crystal, case, method, remark, vertical ionization energy [eV], ionization energy (adiabatic) [eV], electron affinity E(optimized neutral) − E(optimized anion) [eV]
gaseous SnI4, name: tin tetraiodide, CCSD(T)//ωB97X-D3(BJ), not checked against measurements, 9.58, 9.17, 2.73